{"formula": "gas-phase ligand-exchange reaction HfI₄ + Al(CH₃)₃ → Hf(CH₃)I₃ + Al(CH₃)₂I", "xc": "transition-state theory with Eckart tunneling on PBE0-D3(BJ)//ωB97X-D3(BJ)", "remark": "not checked against measurements; a lower saddle may exist; one step's saddle wasn't found in DFT; overstated, as the saddle lies below the reactants", "log10(k∞/cm³ molecule⁻¹ s⁻¹) at 100 °C": -15.4, "log10(k∞/cm³ molecule⁻¹ s⁻¹) at 200 °C": -15.2, "log10(k∞/cm³ molecule⁻¹ s⁻¹) at 300 °C": -15.0, "log10(k∞/cm³ molecule⁻¹ s⁻¹) at 400 °C": -14.8}
{"formula": "molecular N₂ trapped interstitially in an amorphous In/Ga/Zn oxide, In:Ga:Zn = 2:2:1", "case": "EF = E_CBM, with respect to N₂(g)", "xc": "HSE06 (relaxed in HSE06)", "remark": "a learned potential made the glass; not checked against measurements; without dispersion", "std. dev. of E_form over sites bordering voids at charge 0 [eV]": 0.54}
{"formula": "the gas-phase insertion SiH4 + SiH2 → Si2H6", "xc": "PBE0-D3(BJ)//ωB97X-D3(BJ)", "remark": "the same calculation in ωB97M-V missed its lab check on activation energies; part of the path wasn't followed, so the barrier may be higher", "ΔH‡ (298 K, singlet, vs. separated reactants) [kJ mol⁻¹]": -51.4}
{"formula": "bixbyite indium(III) oxide", "case": "Bi substitutional on In, charge 0, on the In site with 6 O at 2.13 to 2.23 Å, atom: Bi with 6 O at 2.25 to 2.36 Å, part of the defect", "xc": "DFT-r2SCAN", "QTAIM atomic charge of Bi in the ground state [e]": 1.96}
{"formula": "gas-phase dissociative ionization e⁻ + TiCl3(NEtMe) → TiCl3⁺ + NEtMe + 2 e⁻", "xc": "r2SCAN-D4//ωB97X-D3(BJ)", "remark": "not checked against measurements", "thermodynamic threshold (T = 0 K) [eV]": 11.85}
{"formula": "near-interface Si dangling bond with two Si and one Ge back-bonds in the HfO₂/SiO₂/Si-strained Si₀.₇₅Ge₀.₂₅(001) stack", "case": "0.4 Å into the Si0.75Ge0.25 from interface 1, the upper (001) face of Si0.75Ge0.25 against SiO2, total charge 0, reaction: Si• + H2O → Si-OH + H", "xc": "DFT-HSE06", "remark": "one path at one site in one model; the released atom ends up bonded, not free; the start differs between HSE06 and r2SCAN; not checked against measurements", "barrier for the forward reaction [eV]": 1.07}
{"formula": "CH3N(CH2)CH2 adsorbed on Cu(111)", "xc": "rev-vdW-DF2", "closest C(ads)–Cu(surf) contact [Å]": 2.14, "largest C-N bond length inside the adsorbate [Å]": 1.45}
{"formula": "Pca2₁ HfO₂ with 12.5% Te on the cation sites", "case": "no applied stress, Hf₂₈Te₄O₆₄ quasirandom supercell (one configuration), homogeneous reversal via polar-spacer layer interchange", "xc": "DFT (LDA)", "remark": "the same calculation in r2SCAN+rVV10 missed its lab check; real films switch at far lower fields", "intrinsic switching field from the maximum slope of the energy path, forward [MV/cm]": 23.5, "homogeneous-switching coercive field from the path's steepest slope, backward [MV/cm]": 20.2}
{"formula": "amorphous indium zinc oxide with an atomic In:Zn ratio of 1:2", "case": "Zn atom (bonded to 4 O at 1.85 to 2.05 Å), quenched, defect-free, sample ID 2", "xc": "LAK on r2SCAN geometries", "remark": "such values missed their lab check; a learned potential made the glass", "nuclear quadrupole coupling constant C_Q of ⁶⁷Zn [MHz]": -29.3}
{"formula": "rhombohedral indium gallium zinc oxide", "sg": "No. 160", "case": "Au substitutional on Zn, orientationally averaged, ordered configuration, 1×10²⁰ cm⁻³ defects in the +1 charge state, without scattering by free carriers", "xc": "HSE06 (partly with r2SCAN force constants) + T-matrix and Boltzmann transport", "remark": "the same calculation in r2SCAN missed its lab check on dopants that give free carriers; the defect's scattering is probably a little low; the real, disordered material conducts heat much less well", "κ_lat at 300 K with the defect modeled as a pure force-constant perturbation [W m-1 K-1]": 19.7}
{"formula": "bare monoclinic HfO2(-111)", "case": "surface Hf atom (bonded to 6 O, and to F of the adsorbate; 1.2 Å below the adsorbate-free surface's top heavy atom; one of 3 alike) beside reacted MoF6 (split into F5Mo (on Hf and O) and F (on Hf)), coverage 0.76 per nm²", "xc": "HSE06 ΔSCF on r2SCAN+rVV10 geometries", "remark": "its lab check passed, but had no case like this; other products may be lower; less sure for a transition metal in a compound", "Hf 4f7/2 CLS relative to the substrate component [eV]": 0.08}
{"formula": "(111)-oriented silicon in which every top surface atom carries one H atom", "case": "etch step (*Si)3Si• + CH2F2(g) → (*Si)3SiF + CH2F(g) (the dangling bond taking F from CH2F2), 1.15 nm² supercell", "xc": "r2SCAN+rVV10", "remark": "its k-points omit Γ, so the gap may be too wide", "vacuum-referenced energy of the slab's lowest unoccupied state after reaction and desorption of any volatile product [eV]": -3.83}
{"formula": "gas-phase dissociation SiH2(vinyl) → SiH2 + C2H3", "xc": "r2SCAN-D4//ωB97X-D3(BJ)", "remark": "not checked against measurements", "dissociation energy at 0 K [eV]": 3.37}
{"formula": "acac loss from adsorbed Rh(C₂H₄)(acac), giving Rh(C₂H₄)* + acac*, on Rh(111)", "case": "acac: acetylacetonate", "xc": "r2SCAN+rVV10//rev-vdW-DF2", "remark": "the same calculation in rev-vdW-DF2 missed its lab check; the slab's lower magnetic state isn't used", "forward barrier Ea,fwd, referenced to the adsorbed reactant [eV]": 0.31}
{"formula": "unimolecular decomposition SiCl₂(OH)⁻ → Cl⁻ + SiCl(OH) in vacuum", "xc": "ωB97M-V//ωB97X-D3(BJ)", "remark": "not checked against measurements", "ΔE_diss(0 K) [eV]": 1.66}
{"formula": "TaC", "sg": "Fm-3m", "case": "dissolved Li, rich limits set by the pure elements or spontaneous vacancies, ignoring other compounds", "xc": "PBEsol on r2SCAN geometries", "remark": "the same calculation in r2SCAN missed its lab check; may not be converged with the cell's size; this route is in doubt", "activation energy for Ta-vacancy-mediated diffusion at equilibrium under Ta-rich conditions, referenced to the most stable site [eV]": 8.33, "activation energy for Ta-vacancy-mediated diffusion at equilibrium under C-rich conditions, referenced to the most stable site [eV]": 7.91}
{"formula": "the second transition state in the aqueous cleavage of the Si-O bond of Si(OH)3-OB(OH)2 (a cluster model of borosilicate glass) by F⁻", "case": "3 further explicit waters, etchant at 1 mol/L, associative path; at this point: Si-O breaks", "xc": "ωB97M-V/SMD//B3LYP-D4", "Si–O(leaving group) Wiberg bond index": 0.20, "intrinsic atomic orbital (IAO) charge on the Si center [e]": 1.94, "charge of the departing O atom in the intrinsic atomic orbital basis [e]": -0.87}
{"formula": "a shorted capacitor of polar (Pca21) Hf0.5Zr0.5O2 (001) between C-ended TaC(111) electrodes", "case": "8 cation planes thick, ordered alloy, rock-salt TaC strained to fit the film, single domain, polarization counted from cubic fluorite, at the interface that the polarization points away from", "xc": "r2SCAN+rVV10", "remark": "not checked against measurements; an electrode reconstructed; an interface reacted", "N_contacts/A for Hf(film)–C(electrode) [per nm²]": 6.3, "shortest distance from a film hafnium atom to an electrode carbon atom [Å]": 2.20, "average length of interfacial contacts between Hf atoms of the film and C atoms of the electrode [Å]": 2.49, "N_contacts/A for Zr(film)–C(electrode) [per nm²]": 7.6, "shortest distance from a film zirconium atom to an electrode carbon atom [Å]": 2.22, "average length of interfacial contacts between Zr atoms of the film and C atoms of the electrode [Å]": 2.56}
{"formula": "the aqueous oxidation of the Ga-As bond of Ga(OH)2(H2O)-AsH2 (a cluster model of GaAs) by H2O2", "case": "no further explicit waters, etchant at 1 mol/L, multistep oxidation", "xc": "DLPNO-CCSD(T)/CBS//B3LYP-D4 plus ωB97M-V/SMD solvation", "remark": "this method missed its lab check; the change with temperature is unreliable; B3LYP-D4 and ωB97M-V disagree, so the saddle may be misplaced; the metal has fewer neighbors than in many solids, so may react far more easily than its film; the metal may hold too few waters; ωB97M-V's barriers on metals are below measured ones", "common logarithm of the transition-state theory (TST) rate per bond per second in 1 molar etchant at 80 °C": -6.4}
{"formula": "hydroxylated α-Al₂O₃ (0001) facet with bridge-bonded OH at a surface concentration of 15.3/nm²", "case": "surface O atom (bonded to H and 2 Al, and to Hf of the adsorbate; donating 2 H bonds to O; 0.2 Å above the adsorbate-free surface's top heavy atom) beside intact adsorbed Hf(OiPr)4, adsorbate coverage of 0.73 per nm²", "xc": "r2SCAN on r2SCAN+rVV10 geometries", "Q_Bader of O (ground state) [e]": -1.49, "QTAIM charge of O in the presence of the core hole, including the hole's charge [e]": -0.95}
{"formula": "wurtzite gallium(III) nitride", "case": "As substitutional on N", "xc": "DD-RSH-CAM", "luminescence band width at 300 K for capture of an electron by the defect with charge +1 [eV]": 0.46}
{"formula": "reaction Zr(N(CH3)2)4* → Zr(N(CH3)2)3* + N(CH3)2* on Si-terminated ZrSi2(021) (axes c < a < b)", "xc": "RPBE//rev-vdW-DF2", "remark": "the reactant is unbound in this method, so this means little", "forward barrier Ea,fwd, referenced to the adsorbed reactant [eV]": 0.17}
{"formula": "glassy Si₂N₂O", "case": "reaction Si-N + HF → Si-F + H-N of one molecule with one Si-N bond, for the bond with the lowest-energy transition state found", "xc": "PBE0-D3(BJ) on r2SCAN+rVV10 geometries", "remark": "barely checked against measurements; a learned potential made the glass; probably about 0.2 eV too low, to judge by coupled cluster on molecules; the molecule may have easier ways to react; the attacked bond doesn't fully break", "activation energy relative to the molecule's lowest-energy state next to the bond [eV]": 0.39}
{"formula": "InF₃(011̄2) surface", "case": "reaction InH* + 2 F* → In vacancy + InHF2(g) at a top In atom (originally bonded to 6 F), surface unit cell of 1.17 nm²", "xc": "RPBE//r2SCAN+rVV10", "remark": "not checked against measurements; a state may be metastable", "energy required for desorption of the etch product [eV]": 2.39}
{"formula": "gaseous [CuI]2", "case": "name: copper monoiodide dimer", "xc": "PBE0-D3(BJ)//ωB97X-D3(BJ)", "remark": "not checked against measurements; probably a little low, as the bonds to iodine come out too short", "EA_vert [eV]": 0.71, "anion VDE (rearranged anion structure) [eV]": 2.30}
{"formula": "amorphous InGaZnO_x (In/Ga/Zn molar ratio 5/1/3)", "case": "O atom (neighbours Zn at 1.94 Å (which has 4 O), In at 2.19 Å (6 O), In at 2.22 Å (6 O), In at 2.22 Å (6 O)), no defects, quench #3, broadening = 1 eV, energy calibrated to expt. ZnO peak", "xc": "LAK with a full core hole on r2SCAN geometries", "remark": "not checked against measurements; a learned potential made the glass", "oxygen K-edge photoabsorption cross section at peak 1 of 3 [Mb]": 0.75, "O K-edge absorption cross section at the 2nd of 3 peaks [Mb]": 0.86, "σ_peak (O K-edge XAS, peak 3 of 3) [Mb]": 0.70}
{"formula": "hexagonal ruthenium metal", "sg": "No. 194", "case": "In substituting for Ru at the unstable stacking fault for 1/3[11̄00] slip on (0001)", "xc": "RPBE on r2SCAN geometries", "remark": "not checked against measurements; the reference site may not be converged", "ΔE_seg (site adjacent to the fault plane, nearest position, negative = segregation favored) [eV]": -0.806}
{"formula": "gaseous Rh(PF3)4", "case": "name: tetrakis(trifluorophosphine)rhodium", "xc": "ωB97M-V without VV10//ωB97X-D3(BJ)", "magnitude of the dipole moment [D]": 0.18}
{"formula": "orthorhombic NiHfGe", "sg": "No. 62", "case": "after r2SCAN structural relaxation, unit cell with b < a < c", "xc": "PBEsol + Boltzmann transport with a constant mean free path", "remark": "the same calculation in r2SCAN missed its lab check; so anisotropic that a polycrystal's value can lie far from the mean", "ordinary RH (B ∥ a, B → 0, 295 K) [×10⁻¹⁰ m³/C]": -124, "weak-field ordinary Hall coefficient at 295 K with the magnetic field along the b axis [×10⁻¹⁰ m³/C]": -14.4, "normal Hall coefficient at 295 K in a weak magnetic field parallel to c (negative for n-type conduction) [×10⁻¹⁰ m³/C]": 80.8, "295 K ordinary Hall coeff. (low field, avg. over directions, − for electrons, + for holes) [×10⁻¹⁰ m³/C]": -19.1}
{"formula": "reaction Al(N(CH3)2)* + H* → Al* + HN(CH3)2* on Al-terminated Al3Ta(110)", "xc": "rev-vdW-DF2", "remark": "this method puts whole depositions too far uphill", "surface reaction energy ΔE, each adsorbate in its own cell [eV]": -0.33}
{"formula": "monoclinic (P21/c) Hf0.5Zr0.5O2 with Gd on 12.5% of the cation sites and compensating vacancies on 3.12% of the O sites", "case": "clamped to the polar phase's (001) plane at 0% biaxial strain, in its own lowest orientation, one quasi-random Hf14Zr14Gd4O62 cell", "xc": "r2SCAN+rVV10", "V per cation [Å3]": 35.24, "mean of the two in-plane normal stresses (positive in tension) [GPa]": -1.2}
{"formula": "Al in place of Hf in a stack of (001) monoclinic HfO₂ between (001) TaN electrodes", "case": "3.2 Å from the electrode's outer plane at interface 1, in the monoclinic HfO2, at a site bonded to 1 N + 6 O, 7.5×10¹³ per cm²", "xc": "DFT-HSE06", "remark": "one site in one model; the defect moves or rebonds away from this site; includes another atom's leaving its site; includes a wider rearrangement of the stack; only its sign was checked against measurements", "shift in electron barrier height (positive if the EWF increases) [eV]": 0.10}